Calculated properties

HSE06 run on diamond (carbon), C-vacancy-assisted migration of C-site S, path: the lowest for long-range travel, charge 0 (remark: the same calculation in r2SCAN missed its lab check) finished: lowest principal value of the saddle's elastic dipole less the ground state's orientation average (positive if it expands the crystal) = -24.9 eV, middle principal value of the saddle's elastic dipole less the ground state's orientation average (positive if it expands the crystal) = 26.2 eV, highest principal value of the saddle's elastic dipole less the ground state's orientation average (positive if it expands the crystal) = 40.6 eV
ωB97M-V/SMD//B3LYP-D4 run on third transition state in the aqueous cleavage of the Si-Si bond of SiF3-Si(SiH3)(GeH3)2 (a cluster model of SiGe) by OH⁻, 3 further explicit waters, etchant at 1 mol/L, associative path; at this point: H transfer finished: intrinsic atomic orbital charge on the central Si = 2.09 e, intrinsic atomic orbital charge on the leaving Si = -0.42 e
r2SCAN run on TiSi (titanium monosilicide) (Pnma), Ar trapped at a vacancy of Ti, Ar coordination: 7 Si + 4 Ti finished: Bader charge of Ar = -0.25 e, Bader volume of Ar = 15.6 Å³
DD-r2SCAN run on bixbyite indium oxide, Ir substituting for In, In site, CN = 6 (O), d_avg = 2.18 Å, M = 2 μB (q = +2), 1 μB (q = +1) (remark: such values missed their lab check) finished: relaxation energy (charge +2, from the geometry of charge +1) = 0.76 eV, Huang Rhys factor (charge +2, from the geometry of charge +1) = 16, effective phonon energy (charge +2, along the +2/+1 configuration coordinate) = 41 meV, relaxation energy (charge +1, from the geometry of charge +2) = 0.86 eV, Huang Rhys factor (charge +1, from the geometry of charge +2) = 18, effective phonon energy (charge +1, along the +2/+1 configuration coordinate) = 42 meV
LAK on r2SCAN geometries run on amorphous gallium zinc oxide with an atomic Ga:Zn ratio of 1:1, O atom (bonded to 2 Ga and 1 Zn; 2.61 Å from the defect) at an O vacancy holding one H (charge +1; as H on metal; the missing O was bonded to 1 Ga and 3 Zn; nearest metals Zn at 2.0 Å, Zn at 2.0 Å, Ga at 2.1 Å, Zn at 2.1 Å and Ga at 3.2 Å) (remark: such values missed their lab check; a learned potential made the glass) finished: quadrupole coupling C_Q of ¹⁷O = 5.32 MHz
r2SCAN+rVV10 run on short-circuited MoSi2(110)/wurtzite AlN(0001)/MoSi2(110) capacitor, 8 cation planes thick, tetragonal MoSi2 strained to fit the film, abrupt single-domain model, polarized from bottom to top, with one N vacancy in the outermost layer at the bottom interface, one per 75 Å², neutral cell, planes counted from the interface that the polarization points away from (remark: not checked against measurements; an electrode reconstructed) finished: mean cation Bader charge in cation plane 1 = 2.36 e, mean cation Bader charge in cation plane 2 = 2.40 e, mean cation Bader charge in cation plane 3 = 2.40 e, mean cation Bader charge in cation plane 4 = 2.40 e, mean cation Bader charge in cation plane 5 = 2.40 e, mean cation Bader charge in cation plane 6 = 2.40 e
rev-vdW-DF2//r2SCAN+rVV10 run on bare Co(0001), reaction H2O → OH* + H* (dissociative adsorption), 0.84 nm² cell (remark: r2SCAN+rVV10 missed its lab check on barriers) finished: activation barrier (from the adsorbed state) = 0.93 eV, transition-state energy (relative to the separated reactants) = 0.50 eV, reverse barrier = 1.45 eV
rev-vdW-DF2 run on breakdown of Hf(NH)Br3 already adsorbed on Hf/N-terminated HfN(100) into HfBr3* and NH* (remark: this method missed its lab check; only an estimate, as no saddle converged) finished: activation barrier from the adsorbed reactant = 2.42 eV
r2SCAN+rVV10 run on a free-standing (101) film of 6 cation layers cut from anatase (I41/amd) TiO2, 2×1 cell, bare, doped with 1 Be for Ti and 1 O vacancy per 39 Å² cell, dopants in the outermost cation layer (remark: not checked against measurements) finished: mean effective coordination number of Be = 3.0, mean bond length of Be = 1.572 Å, mean Bader charge of Be = 1.74 e, shortest distance from Be to O vacancy = 2.31 Å, mean change in the bond vectors far from the dopants = 0.01 Å
PBEsol on HSE06 geometries run on beta-silicon carbide, Be substituting for Si, 3C polytype, charge -1, spin 1/2, about C3v symmetry, nucleus: Si with 4 C at 1.88 to 1.89 Å, 4.64 Å from the atom with the most spin, mean of 3 alike (remark: the isotropic part lacks core polarization) finished: isotropic ²⁹Si hyperfine coupling a = -1.53 MHz, axial ²⁹Si hyperfine coupling b (A∥ = a + 2b) = -0.99 MHz
transition-state theory with Eckart tunneling on ωB97M-V//ωB97X-D3(BJ) run on gas-phase conversion of Ta(CH3O)Br4 to Ta(CH3O)2Br3 via protonolysis by CH3OH with release of HBr (remark: this method missed its lab check on rates; overstated, as the saddle lies below the reactants) finished: log10 of the reaction probability per collision (100 °C, high-pressure limit) = -4.1, log10 of the reaction probability per collision (200 °C, high-pressure limit) = -4.5, log10 of the reaction probability per collision (300 °C, high-pressure limit) = -4.7, log10 of the reaction probability per collision (400 °C, high-pressure limit) = -4.8
G0W0@ωB97X-D3(BJ)//ωB97X-D3(BJ) run on gaseous AlMe2(NiPr2), name: (diisopropylamido)dimethylaluminium (remark: not checked against measurements) finished: binding energy of occupied level 2 (counted from the highest, with levels of like energy grouped) = 10.0 eV, binding energy of occupied level 3 (counted from the highest, with levels of like energy grouped) = 10.5 eV, binding energy of occupied level 4 (counted from the highest, with levels of like energy grouped) = 11.6 eV, binding energy of occupied level 5 (counted from the highest, with levels of like energy grouped) = 12.0 eV, binding energy of occupied level 6 (counted from the highest, with levels of like energy grouped) = 12.0 eV, binding energy of occupied level 7 (counted from the highest, with levels of like energy grouped) = 12.6 eV
transition-state theory on ωB97M-V//r2SCAN+rVV10 with a CCSD(T) cluster correction run on Ge(110) surface with H termination, reaction Si2H6(g) + H* → Si2H5* + H2(g) (exchange with a surface group; the molecule's Si atom gives one of its own H atoms to the leaving group, and takes the surface's) at a surface Ge atom, slab model with a 1.36 nm² lateral cell (remark: not checked against measurements) finished: log10 of the rate of crossing the barrier in s⁻¹ (from the gas at 1 Torr, per free site, 300 °C) = -13.9, log10 of the rate of crossing the barrier in s⁻¹ (from the gas at 1 Torr, per free site, 400 °C) = -11.2, log10 of the rate of crossing the barrier in s⁻¹ (from the gas at 1 Torr, per free site, 500 °C) = -9.2, log10 of the rate constant of crossing the barrier in s⁻¹ (from the adsorbed state, 300 °C) = -6.1, log10 of the rate constant of crossing the barrier in s⁻¹ (from the adsorbed state, 400 °C) = -3.2, log10 of the rate constant of crossing the barrier in s⁻¹ (from the adsorbed state, 500 °C) = -1.1
r2SCAN run on V_As near the interface of coherently strained In0.5Al0.5As on In0.5Ga0.5As(001), 0.7 Å into the In0.5Ga0.5As from interface 1, at a site bonded to 1 Al + 1 Ga + 2 In, Fermi level at the VBM of In0.5Ga0.5As, against grey As (remark: one site in one model; not checked against measurements) finished: formation energy (charge +3) = 3.60 eV, formation energy (charge +1) = 2.54 eV, formation energy (charge 0) = 3.05 eV, formation energy (charge -1) = 3.53 eV, formation energy (charge -2) = 4.45 eV
LC-ωPBE-D3(BJ)/SMD//B3LYP-D4 run on SiH2(GeH3)-GeH3 + H2O2 reaction in water (Si–Ge bond oxidation, cluster model of SiGe), 2 additional explicit water molecules, 1 M etchant, single-step oxidation, alternative to the lowest pathway found (remark: this method missed its lab check; ωB97M-V's barriers for Ge and SiGe are far above those from measured etch rates) finished: Gibbs energy barrier at 25 °C (largest rise from the reactants or any minimum reached first) = 161.2 kJ/mol
DLPNO-CCSD(T)/CBS//B3LYP-D4 plus ωB97M-V/SMD solvation run on Si–H bond-breaking reaction of the model silicon cluster Si(SiH3)3-H with OH⁻ in water, 4 additional explicit water molecules, 1 M etchant, associative mechanism (remark: this method missed its lab check) finished: Gibbs energy barrier at 25 °C (largest rise from the reactants or any minimum reached first) = 88.9 kJ/mol, log10 of the Eyring rate per bond in s⁻¹ (25 °C, 1 mol/L of etchant) = -2.8
r2SCAN molecular dynamics run on clean Cu2O(111) surface, recoil ejection of O from the surface, primary knock-on atom O, 1.14 Å deeper than the outermost atom, 4 O–Cu bonds to the slab, directed along the normal toward vacuum, 1.24 nm² cell, 0 K (remark: not checked against measurements) finished: outward kinetic energy left to the O once it has escaped (estimated after a recoil of 7.456 eV) = 0.10 eV, outward kinetic energy left to the O once it has escaped (estimated after a recoil of 9.7 eV) = 2.65 eV
DD-RSH-CAM run on Al7BN8 (Cm), Bi substituting for Al, ordered-alloy cell, site 4b, N coordination number 4, mean interatomic distance to these N atoms 1.88 Å (remark: spin-orbit coupling matters here, and is left out; a charge may not be stable) finished: transition level above valence band (0/-1) = 4.95 eV, transition level below conduction band (0/-1) = 0.95 eV
r2SCAN on r2SCAN+rVV10 geometries run on silicon (100) surface in the 2×1 reconstruction with one chlorine atom bonded to each dimer atom, surface Si atom (bonded to 3 Si, and to I of the adsorbate; 1.9 Å below the adsorbate-free surface's top heavy atom) beside reacted TiI4 (split into ClI3Ti (with Cl from the slab, with no bond to the surface) and I (on Si)), θ = 0.85 nm⁻² (remark: other products may be lower) finished: Bader charge of Si (ground state) = 0.52 e, Bader charge of Si (with the core hole, counting its charge) = -0.94 e
HSE06 on r2SCAN geometries run on amorphous indium gallium oxide with an atomic In:Ga ratio of 1:1, Ga atom (bonded to 4 O; 3.65 Å from the defect) at two interstitial H from a split H2 (charge 0; as one H on metal and a hydroxyl; the metals nearest to either H are In at 1.8 Å, Ga at 2.3 Å, In at 2.7 Å, In at 2.7 Å and In at 2.8 Å) (remark: such values missed their lab check; a learned potential made the glass) finished: quadrupole coupling C_Q of ⁷¹Ga = -18.2 MHz
transition-state theory on rev-vdW-DF2 with r2SCAN+rVV10's prefactor run on single adatom of Ru on a one-layer-thick MoTe2 sheet (remark: the same calculation in r2SCAN+rVV10 missed its lab check on barriers; the adatom is metastable, as it's lower once it enters or rearranges the surface) finished: rate per path of hopping in the easiest direction (25 °C) = 0.00080 s⁻¹, rate per path of hopping in the easiest direction (100 °C) = 1.3 s⁻¹, rate per path of hopping in the easiest direction (250 °C) = 5600 s⁻¹, rate per path of hopping in the easiest direction (400 °C) = 590000 s⁻¹
r2SCAN ΔSCF on r2SCAN+rVV10 geometries run on hydroxyl-terminated α-Al2O3(0001) at a bridging OH coverage of 15.3 nm⁻², O atom (in C4H10AlO4; bonded to C and O; accepting an H bond from O) of the adsorbed product of the step O-AlMe(OiPr)* + O3 → O-Al(OiPr)(OOOMe)* (earlier: AlMe2(OiPr) monomer binds at O-H and loses Me as CH4), θ = 0.73 nm⁻² (remark: its lab check passed, but had no case like this; the product may have lower forms) finished: initial-state part of the O 1s shift (relative to the substrate's own line) = 3.37 eV
LAK on r2SCAN geometries run on amorphous indium gallium oxide with an atomic In:Ga ratio of 1:5, O atom (bonded to 1 In and 2 Ga; 3.20 Å from the defect) at interstitial H (charge -1; as a hydroxyl; nearest metals Ga at 2.6 Å, Ga at 2.7 Å, Ga at 2.8 Å, Ga at 2.9 Å and Ga at 3.0 Å) (remark: such values missed their lab check; a learned potential made the glass; metals trap two of the electrons, and in HSE06 such forms are almost never as stable as charge +1; includes a lasting rearrangement of the glass) finished: quadrupole coupling C_Q of ¹⁷O = 5.66 MHz
r2SCAN run on OsSi (osmium monosilicide) (Pm-3m), free-standing 0.83 nm thick (110) film, 4-layer slab at 300 K, current in the [001] direction, from site projections within atomic spheres finished: share of the ballistic conductance (layer 1 from the top, Os/Si) = 33.5 %, share of the ballistic conductance (layer 2 from the top, Os/Si) = 16.5 %
PBE0-D3(BJ) on r2SCAN+rVV10 geometries run on non-crystalline HfAl2O5, one triplet O2 molecule, at one cell's bottleneck, in a ring of 3 Al, 2 Hf and 5 O atoms, centred 1.55 Å from the nearest atom of the undisturbed glass, closest contact O to Al 2.09 Å (remark: not checked against measurements; a learned potential made the glass; bonds of the glass change; the search can miss sites where the gas takes an electron or reacts; for the intact gas, which may also react with the glass; the gas is partly an ion, which semilocal DFT favours; the barrier is only a lower bound for its path; a lower path may be missing) finished: barrier to permeation (highest point of the easiest path through the glass, relative to the free gas) = 3.97 eV, barrier to diffusion (highest point of the easiest path through the glass, relative to the lowest site) = 2.93 eV
r2SCAN-D4/SMD//B3LYP-D4 run on aqueous cleavage of the Si-O bond of SiF-O at a corner of the prism Si6O9, on the edge between its two triangles, whose other corners bear H (a cluster model of SiO2) by acid hydrolysis with H3O⁺, 3 additional explicit water molecules, 1 M etchant, associative mechanism (remark: this method missed its lab check; a structure keeps a stray imaginary mode; probably too high, as the hydronium must stay beside the bond) finished: Gibbs energy of the fourth transition state relative to the separated reactants (Si-O breaks, 25 °C) = 102.0 kJ/mol
r2SCAN+rVV10 run on shorted capacitor of tetragonal (P42/nmc) Hf0.5Zr0.5O2 (100) between O-ended RuO2(100) electrodes, 8 cation planes thick, ordered alloy, clamped to the polar phase's lattice, pseudocubic indices, fourfold axis in the plane along the polar phase's long axis, rutile RuO2 strained to fit the film, abrupt single-domain model (remark: not checked against measurements; an electrode reconstructed) finished: out-of-plane electric field in the film (magnitude) = 0.2 MV/cm
RPBE//rev-vdW-DF2 run on CH3N adsorbed on Pt(111) (remark: the same calculation in rev-vdW-DF2 missed its lab check) finished: formation energy (against CH4(g), NH3(g) and H2(g)) = 1.67 eV
DD-PBE0 on HSE06 geometries run on ordered Hf0.5Zr0.5O2 (Pc), La–vacancy defect pair (La_Hf–V_O), polar orthorhombic phase, Hf and Zr in alternate (001) planes, charge 0, spin 1/2, on the O site with 2 Hf and 1 Zr at a mean 2.11 Å, about C1 symmetry, nucleus: Hf with 6 O at 2.03 to 2.22 Å, 3.6 Å from the atom with the most spin finished: net spin on the atom (in its Voronoi cell) = 0.143 electrons
transition-state theory on rev-vdW-DF2 run on isolated Mg adatom on clean, distorted cubic TaN(100) (remark: the same calculation in r2SCAN+rVV10 missed its lab check on barriers; a soft, vacancy-free slab, unlike the real crystal) finished: rate per path of hopping in the second easiest direction (25 °C) = 1.1e+07 s⁻¹, rate per path of hopping in the second easiest direction (100 °C) = 1.5e+08 s⁻¹, rate per path of hopping in the second easiest direction (250 °C) = 2.7e+09 s⁻¹, rate per path of hopping in the second easiest direction (400 °C) = 1.4e+10 s⁻¹
r2SCAN on HSE06 geometries run on monoclinic ZrO2 (P21/c), La on Zr's site next to Sc on Zr's site, charge -1, spin 1/2, about C1 symmetry, nucleus: Sc with 7 O at 2.03 to 2.66 Å, part of the defect, 2.04 Å from the atom with the most spin (remark: transition-metal guests' couplings missed their lab check; this charge is never the stable one) finished: isotropic ⁴⁵Sc hyperfine coupling a = -11.8 MHz, axial ⁴⁵Sc hyperfine coupling b (A∥ = a + 2b) = 0.82 MHz
HSE06 on r2SCAN geometries run on amorphous multicomponent oxide with In, Ga and Zn cations in a mole ratio of 3:2:1, H on metal at interstitial H (charge -1) (remark: such values missed their lab check, which had only other elements; a learned potential made the glass; some sites aren't minima in HSE06; some sites include a lasting rearrangement of the glass; most sites probably have a lower form) finished: size of the quadrupole coupling C_Q of ²H (mean over 32 sites) = 0.061 MHz, size of the quadrupole coupling C_Q of ²H (lowest of 32 sites) = 0.038 MHz, size of the quadrupole coupling C_Q of ²H (highest of 32 sites) = 0.088 MHz, scatter (1σ) of the size of the quadrupole coupling C_Q of ²H (over 32 sites) = 0.014 MHz, size of the quadrupole coupling C_Q of ²H (mean over the 3 sites where it's bonded to 1 In) = 0.053 MHz, size of the quadrupole coupling C_Q of ²H (mean over the 10 sites where it's bonded to 2 In) = 0.058 MHz